Task: estimate the r2SCAN meta-GGA result for an antimony dopant on a lead site (Sb_{Pb}) in Y2Au2Pb (space group P42/mnm, no. 136) (substituted fraction x = 1/8).
Answer: density of states within about 0.4 eV of the Fermi level 0.432 states/eV per atom

Task: estimate the r2SCAN+rVV10 result for an iron dopant on a nickel site (Fe_{Ni}) (site 2 of 2) in RhNi4Cu15 (space group P4/mmm, no. 123) (12.5% Fe doping).
Answer: density of states within about 0.4 eV of the Fermi level 0.686 states/eV per atom, spin polarisation near the Fermi level -13.41 %, net spin moment of the cell 3.622 μB and largest spin moment on one atom 3.168 μB

Task: estimate the LDA (VWN) result for MgNbRuNi (space group F-43m).
Answer: density of states within about 0.4 eV of the Fermi level 0.768 states/eV per atom

Q: What does SOGGA11 give for Hf substituting for W (site 1 of 2) in TiTaW2Co12 (space group Amm2) (1 in 4)?
A: The density of states within about 0.4 eV of the Fermi level is 1.095 states/eV per atom.